First-principles data

LaZnGa3 [I4mm], neutral La-on-Zn antisite, 25-atom cell, from the pure elements
functional: DFT-r2SCAN
energy of formation: 2.7 eV

rhombohedral lithium lutetium sulfide LiLuS2 [#166], neutral vacancy on the sulfur sublattice, 28-atom supercell, referenced to the pure elements
functional: DFT-r2SCAN
energy of formation: 5.1 eV

SnGe3Si2N8 [C2/m], neutral Si-on-Ge antisite (6-fold site), 28-atom cell, from the pure elements
functional: BEEF-vdW
remark: doubtful: it includes the strain energy of another functional's geometry
energy of formation: -2.5 eV

orthorhombic calcium gallium aluminum sulfide CaGaAlS4 [#63], neutral sulfur self-interstitial, 56-atom supercell, referenced to the pure elements
functional: DFT-PBEsol
energy of formation: 0.9 eV

BaAuAl6 [P4/mmm], neutral Al vacancy (9-fold site), 32-atom cell, from the pure elements
functional: PET-OMAD-S (machine-learned potential)
energy of formation: 1.4 eV

rhombohedral yttrium ruthenium oxide Y3RuO6 [#148], neutral yttrium on the ruthenium site (site 1 of 2), 40-atom supercell, referenced to the pure elements
functional: DFT-r2SCAN
remark: doubtful: it includes the strain energy of another functional's geometry
energy of formation: -2.8 eV

BaBS3 [P1], neutral S vacancy (site 1 of 6), 30-atom cell, from the pure elements
functional: revTPSS
remark: doubtful: it includes the strain energy of another functional's geometry
energy of formation: 2.1 eV

CdZn6Te7 [R3m], neutral Te vacancy (site 4 of 7), 42-atom cell, from the pure elements
functional: r2SCAN+rVV10+SOC
remark: doubtful: it includes the strain energy of another functional's geometry
energy of formation: 3.5 eV

tetragonal strontium platinum gallium antimonide Sr2Pt4Ga3Sb [#115], neutral antimony on the gallium site (5-fold site), 30-atom supercell, referenced to the pure elements
functional: DFT-r2SCAN
energy of formation: 0.3 eV

tetragonal aluminum germanide Al8Ge [#139], neutral germanium on the aluminum site (next to 11 Al and 1 Ge), supercell size: 27 atoms, chemical potential limit: Ge-rich
functional: DFT (LDA)
remark: doubtful: it includes the strain energy of another functional's geometry
energy of formation: 0.3 eV

tetragonal Fe2YBSi [#107], neutral vacancy on the iron sublattice, 25-atom supercell, referenced to the pure elements
functional: DFT-r2SCAN
energy of formation: 2.1 eV

tetragonal ruthenium aluminum boride Ru4Al3B2 [#123], neutral vacancy on the aluminum sublattice (next to 4 Al, 2 B and 8 Ru), 36-atom supercell, referenced to the pure elements
functional: PET-OMAD-S (machine-learned potential)
energy of formation: 2.9 eV

tetragonal Mg2Ir2Ga intermetallic [#127], neutral vacancy on the magnesium sublattice, 40-atom supercell, referenced to the pure elements
functional: vdW-DF-C09
remark: doubtful: it includes the strain energy of another functional's geometry
energy of formation: 2.8 eV

orthorhombic ordered Sn0.25Ge0.75 [#63], neutral vacancy on the germanium sublattice (next to 2 Ge and 2 Sn), supercell size: 32 atoms, chemical potential limit: Ge-rich
functional: DFT-HSE06
remark: doubtful: it includes the strain energy of another functional's geometry
energy of formation: 2.3 eV

Cs2LuAgCl6 [Fm-3m], neutral Ag-on-Cs antisite, 40-atom cell, from the pure elements
functional: DFT-PBEsol
energy of formation: 4.2 eV

tetragonal Ba2Sr2Cu intermetallic [#123], neutral copper self-interstitial, 30-atom supercell, referenced to the pure elements
functional: PET-OMAD-S (machine-learned potential)
energy of formation: 0.3 eV

HfMoCr4 [F-43m], neutral Cr vacancy, 24-atom cell, from the pure elements
functional: SevenNet-0 (machine-learned potential)
energy of formation: 2.1 eV

1T-platinum diselenide, neutral oxygen in an interstitial position, supercell size: 27 atoms, chemical potential limit: Se-rich
functional: HSE06+D3(BJ)
remark: doubtful: it includes the strain energy of another functional's geometry
energy of formation: 0.1 eV

monoclinic Ga5Al7 intermetallic [#12], neutral vacancy on the gallium sublattice (next to 10 Al and 2 Ga), supercell size: 36 atoms, chemical potential limit: Al-rich
functional: DFT-PBEsol
remark: doubtful
energy of formation: 0.5 eV

rhombohedral CuGeAsSe [#160], neutral selenium self-interstitial, 28-atom supercell, referenced to the pure elements
functional: optB86b-vdW
remark: doubtful: it includes the strain energy of another functional's geometry
energy of formation: 1.9 eV

monoclinic strontium gallium germanide Sr2Ga2Ge [#12], neutral strontium self-interstitial, 30-atom supercell, referenced to the pure elements
functional: DFT-r2SCAN
energy of formation: 2.0 eV

tetragonal ZrIn2Ga intermetallic [#123], neutral vacancy on the gallium sublattice, 32-atom supercell, referenced to the pure elements
functional: MACE-MPA-0 (machine-learned potential)
energy of formation: 0.8 eV

Ga3BNP3 [Amm2], neutral Ga vacancy (next to 1 N), 32-atom cell, from the pure elements
functional: rev-vdW-DF2
remark: doubtful: it includes the strain energy of another functional's geometry
energy of formation: 3.1 eV

rhombohedral titanium indium nitride Ti2InN [#160], neutral vacancy on the indium sublattice, 28-atom supercell, referenced to the pure elements
functional: DFT-PBEsol
energy of formation: 1.9 eV

Rb3PtH5 [P4/mbm], neutral Rb interstitial, 36-atom cell, from the pure elements
functional: r2SCAN+D3(BJ)-ATM
remark: doubtful: it includes the strain energy of another functional's geometry
energy of formation: 1.5 eV

monoclinic AlIn3N3As [#6], neutral vacancy on the indium sublattice (site 3 of 3), 32-atom supercell, referenced to the pure elements
functional: OFR2
remark: doubtful: it includes the strain energy of another functional's geometry
energy of formation: 1.8 eV

triclinic LaRhAl11 intermetallic [#2], neutral rhodium self-interstitial, 26-atom supercell, referenced to the pure elements
functional: r2SCAN-L
remark: doubtful: it includes the strain energy of another functional's geometry
energy of formation: -0.5 eV

tetragonal CrGa3 intermetallic [#136], neutral vacancy on the chromium sublattice, supercell size: 32 atoms, chemical potential limit: Ga-rich
functional: SCAN+rVV10
remark: doubtful: it includes the strain energy of another functional's geometry
energy of formation: 1.8 eV

SnGeO2 [P4/nmm], neutral H interstitial, 32-atom cell, from the pure elements
functional: optB88-vdW
remark: doubtful: it includes the strain energy of another functional's geometry
energy of formation: 1.3 eV

monoclinic potassium tin hafnium selenide K2SnHfSe4 [#10], neutral vacancy on the tin sublattice, 32-atom supercell, referenced to the pure elements
functional: DFT-PBEsol
energy of formation: 1.5 eV

Ti2VMo5N4 [Pmm2], neutral Ti vacancy (site 1 of 2), 24-atom cell, from the pure elements
functional: DFT-PBEsol
energy of formation: 3.7 eV

Al5PSb4 [I-4], neutral P vacancy, 40-atom cell, from the pure elements
functional: DFT-PBEsol
remark: doubtful: the cell's symmetry or starting geometry may have kept it from a lower structure
energy of formation: 3.7 eV